First-principles data

r²SCAN+rVV10 run on Rb2CaCdP2 (Ibam) finished: electron effective mass = 0.24 m_e
r²SCAN+rVV10 run on MgSrBaSbAs (Cmc2_1) finished: formation enthalpy = -1.15 eV atom⁻¹
r²SCAN+rVV10 run on KLiY2Se4 (Cmcm) finished: 3p orbital population per K atom (occupied states) = 6.0, K 3p-band center vs. VBM (occupied states) = -12.84 eV, 4d orbital population per Y atom (occupied states) = 1.8, 4p orbital population per Se atom (occupied states) = 4.9, Se 4p-band center vs. VBM (occupied states) = -1.63 eV
r²SCAN run on In4Zn3AuBa2 (P-4m2) finished: reflectance at a wavelength of 450 nm = 54 %, reflectance at a wavelength of 550 nm = 55 %, reflectance at a wavelength of 633 nm = 59 %, reflectance at a wavelength of 650 nm = 60 %
r²SCAN+rVV10 run on C15H9BrClN2O3Re (P-1) finished: Br NQCC (absolute value) = 222 MHz, highest NQR transition frequency for Br = 111 MHz, principal EFG component Vzz at the Cl site = 34.5 ×10²¹ V/m², quadrupole asymmetry parameter for chlorine = 0.14, Cl NQCC (absolute value) = 68.2 MHz, highest NQR transition frequency for Cl = 34.2 MHz
r²SCAN+rVV10 run on BaNa4Sb2 (R-3m) finished: cell volume per atom = 31.1 Å³/atom
r²SCAN+rVV10 run on C3H12N12O2 (P-1) finished: electron effective mass = 7.10 m_e
r²SCAN run on MgSc2YC (P4/mmm) finished: reflection dip wavelength λ_dip = 420 nm, R_min at the reflectivity dip = 42 %